compound & space group & functional & result \\
\hline
TaWMo$_{6}$ & P4/mmm & r2SCAN & states at the Fermi level 0.41 per eV per atom \\
ScHfIrGa & P4mm & r2SCAN & mean Bader charge (Sc) 1.53 e; mean Bader charge (Hf) 1.52 e; mean Bader charge (Ir) -1.96 e; mean Bader charge (Ga) -1.09 e \\
MgZrZnIn & Pmmm & r2SCAN & permittivity at 633 nm (ε1) 5.2; permittivity at 633 nm (ε2) 17 \\
Ca$_{4}$CmO(BO$_{3}$)$_{3}$ & Cm & r2SCAN & sizes of spin moments (with spin-orbit coupling, Cm) 6.14 μB \\
Ca$_{2}$PtCuAl$_{4}$ & Amm2 & r2SCAN & wavelength (dip in reflectance) 580 nm; reflectance (dip in reflectance) 49 % \\
Zr$_{5}$SiSb$_{3}$ & P6$_{3}$/mcm & r2SCAN & permittivity at 633 nm (ε1) -3.5; permittivity at 633 nm (ε2) 20 \\
MgCoB4 & Pbam & r2SCAN & elastic constant (C44) 134 GPa; elastic constant (C55) 135 GPa; elastic constant (C66) 224 GPa \\
Sc12Co6Bi & Im-3 & r2SCAN & electrons per atom (filled shells, Sc 3d) 1.9; band centre from the Fermi level (filled shells, Sc 3d) -1.59 eV; electrons per atom (filled shells, Co 3d) 8.0; band centre from the Fermi level (filled shells, Co 3d) -1.90 eV; electrons per atom (filled shells, Bi 6s) 1.7; band centre from the Fermi level (filled shells, Bi 6s) -11.70 eV \\